formula; space group; method; formation energy [eV per atom]
Ti7VSi8; Pmmm; PET-OMat-S (machine-learned potential); -0.50
Nb3W3Al2; R32; PET-OMAD-S (machine-learned potential); -0.10